* BaO6PtRu (space group P312): r²SCAN+rVV10 (remark: doubtful: it includes the strain energy of another functional's geometry) formation energy -1.43 eV/atom